{"formula": "Cu₂Pt₃Mo", "sg": "P4/mmm", "case": "(001) biaxial strain, ε = -0.5%", "xc": "vdW-DF-C09", "density of states within about 0.2 eV of the Fermi level [states/eV per atom]": 0.592}